{"compound": "triclinic O10 Sn1 Ta2 Te1", "space_group": "#1", "method": "r²SCAN", "magnetic moment [μB per atom]": 0.00}
{"compound": "monoclinic Al3 Fe2 Te2", "space_group": "#10", "method": "r²SCAN", "magnetic moment [μB per atom]": 0.00}
{"compound": "tetragonal Be2 N2 O1 Si1", "space_group": "#119", "method": "HSE06", "magnetic moment [μB per atom]": 0.00}
{"compound": "monoclinic Ga2 Se5", "space_group": "#5", "method": "HSE06", "magnetic moment [μB per atom]": 0.00}
{"compound": "orthorhombic K1 Ni1 O2", "space_group": "#61", "method": "r²SCAN+U", "magnetic moment [μB per atom]": 0.00}
{"compound": "hexagonal Ni1 Ra1 Se3", "space_group": "#194", "method": "r²SCAN+rVV10", "magnetic moment [μB per atom]": 0.00}
{"compound": "monoclinic Al1 Ba1 F7 Mn1", "space_group": "#15", "method": "r²SCAN+U", "magnetic moment [μB per atom]": 0.00}
{"compound": "Li2MgF4", "space_group": "R-3m", "method": "rev-vdW-DF2", "magnetic moment [μB per atom]": 0.00}
{"compound": "monoclinic Be1 N4 Si2 Zn1", "space_group": "#7", "method": "HSE06", "magnetic moment [μB per atom]": 0.00}
{"compound": "trigonal thorium molybdate (ThMo2O8)", "space_group": "#164", "method": "r²SCAN", "magnetic moment [μB per atom]": 0.00}
{"compound": "rhombohedral Ba8 Bi7 Ni1 O24", "space_group": "#148", "method": "r²SCAN", "magnetic moment [μB per atom]": 0.00}
{"compound": "trigonal Al1 As1 Si6", "space_group": "#156", "method": "r²SCAN", "magnetic moment [μB per atom]": 0.00}
{"compound": "Ba2GeAs2P2", "space_group": "I212121", "method": "r²SCAN", "magnetic moment [μB per atom]": 0.00}
{"compound": "orthorhombic nickel dioxide (NiO2)", "space_group": "#58", "method": "r²SCAN+U+rVV10", "magnetic moment [μB per atom]": 0.00}
{"compound": "orthorhombic Ga2 In1 S3", "space_group": "#58", "method": "r²SCAN+rVV10", "magnetic moment [μB per atom]": 0.00}
{"compound": "Mg2Sn(CN2)N2", "space_group": "P-3m1", "method": "r²SCAN", "magnetic moment [μB per atom]": 0.00}
{"compound": "monoclinic B1 Cu1 S1 Se1", "space_group": "#9", "method": "r²SCAN", "magnetic moment [μB per atom]": 0.00}
{"compound": "TiTa5B12", "space_group": "R-3m", "method": "r²SCAN", "magnetic moment [μB per atom]": 0.00}
{"compound": "orthorhombic Al2 Cd1 Ge1 N4", "space_group": "#31", "method": "r²SCAN+rVV10", "magnetic moment [μB per atom]": 0.00}
{"compound": "monoclinic Na2 Pb1 Sn4 Zn1", "space_group": "#9", "method": "r²SCAN", "magnetic moment [μB per atom]": 0.00}
{"compound": "LiY3MgAs4", "space_group": "R3m", "method": "r²SCAN+rVV10", "magnetic moment [μB per atom]": 0.00}
{"compound": "tetragonal lithium aluminum disulfide (LiAlS2)", "space_group": "#115", "method": "r²SCAN", "magnetic moment [μB per atom]": 0.00}
{"compound": "orthorhombic Al4 Be4 C2 S3 Se3", "space_group": "#25", "method": "r²SCAN", "magnetic moment [μB per atom]": 0.00}
{"compound": "orthorhombic Al1 As1 Mg1 Se1", "space_group": "#31", "method": "r²SCAN+rVV10", "magnetic moment [μB per atom]": 0.00}